a free-standing (101) slab of nonpolar orthorhombic (Pbcn) HfO2 with 8 cation layers (indices for (a, b, c) = (4.9, 5.7, 5.2) Å, 2 H2O(ads) per 41 Å² on each side) was studied in r2SCAN+rVV10 (remark: not checked against measurements), where its in-plane surface stress τ in the direction of the 5.71 Å cell vector (positive in tension) equals 2.45 N/m, its in-plane surface stress normal to the 5.71 Å lattice vector (positive = tensile) equals 1.02 N/m and its absolute value of the shear surface stress τxy with x parallel to the 5.71 Å lattice vector equals 1.14 N/m.